DFT results

[r²SCAN+rVV10] pristine surface of amorphous InGaZnO4, surface Zn atom (bonded to 3 O, and to O of the adsorbate; 1.5 Å below the adsorbate-free surface's top heavy atom) beside reacted H2O2 (split into HO2 (on Zn) and H (on O)), coverage = 0.86/nm2 (remark: one small patch, and a learned potential made the glass; other products may be lower): shortest bond length Zn-O = 1.89 Å, longest bond length Zn-O = 2.08 Å, bond length Zn-O (to the adsorbate) = 1.94 Å
[r²SCAN+rVV10] hydroxylated (0001) slab of wurtzite ZnO (bridging OH: 5.6 nm⁻²), surface Zn atom (bonded to 4 O, and to N of the adsorbate; 0.7 Å below the adsorbate-free surface's top heavy atom) beside the adsorbed product of the step O-H* + Sn(NMe2)4 → O-Sn(NMe2)3* + HNMe2, coverage = 0.92/nm2 (remark: the slab has an unscreened polarization field; the product may have lower forms): shortest bond length Zn-O = 2.10 Å, longest bond length Zn-O = 2.27 Å, bond length Zn-N (to the adsorbate) = 2.28 Å